Simulation summary

- first intermediate in the aqueous cleavage of the Zr-O bond of Zr(OH)3-OZr(OH)3 (a cluster model of ZrO2) by F⁻, 1 further explicit water, etchant at 1 mol/L, a path on which the metal first binds the new group; at this point: with the bond whole and a new group other than water on the metal: B3LYP-D4/C-PCM Zr-O distance (bond to the leaving group) 1.988 Å, Zr-F distance (new bond) 2.037 Å, angle between the new bond and the bond to the leaving group 96 degrees
- the third transition state in the aqueous cleavage of the Zr-O bond of Zr(OH)F2-OZr(OH)3 (a cluster model of ZrO2) by H3PO4, 3 further explicit waters, etchant at 1 mol/L, a path on which the metal first binds the new group; at this point: Zr-O forms: B3LYP-D4/C-PCM Zr-O distance (bond to the leaving group) 2.134 Å, magnitude of the imaginary frequency 105 cm-1, Zr-O distance (forming bond) 3.046 Å, angle between the forming bond and the bond to the leaving group 78 degrees
- third transition state in the aqueous cleavage of the Zr-O bond of Zr(OH)3-OZr(OH)3 (a cluster model of ZrO2) by two HF, 3 further explicit waters, etchant at 1 mol/L, its parts already together, a path on which the metal first binds the new group; at this point: Zr-F forms: B3LYP-D4/C-PCM Zr-O distance (bond to the leaving group) 2.136 Å, magnitude of the imaginary frequency 109 cm-1, Zr-F distance (forming bond) 2.857 Å, angle between the forming bond and the bond to the leaving group 68 degrees
- second transition state of attack by aqueous HF with H3O⁺ on the ZrO2 model cluster Zr(OH)3-OZr(OH)3 (Zr–O cleavage pathway), 3 further explicit waters, etchant at 1 mol/L, its parts already together, a path on which the metal first binds the new group; at this point: 2 H transfers: B3LYP-D4/C-PCM Zr-O distance (bond to the leaving group) 1.988 Å, magnitude of the imaginary frequency 462 cm-1
- reaction intermediate for cleavage of the Zr–O bond in Zr(OH)3-OZr(OH)3 (ZrO2 cluster model) by H3PO4 in aqueous solution, 6 further explicit waters, etchant at 1 mol/L, a path on which the metal first binds the new group; at this point: with the bond whole and a new group other than water on the metal: B3LYP-D4/C-PCM Zr-O distance (bond to the leaving group) 2.172 Å
- second intermediate species formed as HF splits the zirconium–oxygen bond of Zr(OH)3-OZr(OH)3 (a cluster mimicking ZrO2) in aqueous solution, 2 further explicit waters, etchant at 1 mol/L, a path on which the metal first binds the new group; at this point: with the bond whole and a new group other than water on the metal: B3LYP-D4/C-PCM Zr-O distance (bond to the leaving group) 2.158 Å, Zr-F distance (new bond) 2.006 Å, angle between the new bond and the bond to the leaving group 157 degrees